First-principles data

With r2SCAN+rVV10, we obtain for Ca2Ga2Se2S3 (space group P-3m1) (at 600 K) a cubic forces at classical thermal displacements percent of harmonic of 28, a four phonon percent of heat carrying phonons scattering of 14 and a tunnelling percent of conductivity of 5.

Calculations on monoclinic KGW (300 K) with r2SCAN meta-GGA yield a cubic forces at classical thermal displacements percent of harmonic of 15, a four phonon percent of heat carrying phonons scattering of 8 and a tunnelling percent of conductivity of 26.